Computed values

HSE06 predicts that V_O with added H near the a-La2O3/a-SiO2 interface (0.5 Å from interface 1 on the amorphous La2O3 side) (remark: one site in one model; a metastable level; the glass itself may hold the carrier; includes a wider rearrangement of the stack; this method missed its lab check) has a trap energy ET − EV for the +1/0 transition, with respect to the a-La2O3 valence band of 4.26 eV. HISS gives missing O atom near the interface of amorphous La2O3 with amorphous HfO2 (at a depth of 0.5 Å in amorphous La2O3 from interface 1, with 1 Hf and 3 La nearest neighbors) (remark: one site in one model; the glass itself may hold the carrier; the same calculation in HSE06 missed its lab check) a trap energy ET − EV for the 0/-1 transition, with respect to the a-La2O3 valence band of 4.88 eV and a trap energy ET − EV for the -1/-2 transition, with respect to the a-La2O3 valence band of 5.16 eV.